We ran r2SCAN on orthorhombic BaPbZr$_2$O$_6$ [Imm2, no. 44] and found that its heat of formation is -3.15 eV per atom.
We ran PET-OMAD-S (machine-learned potential) on monoclinic Pb$_2$Si$_2$CGe$_3$ [Cm, no. 8] and found that its heat of formation is 0.44 eV per atom.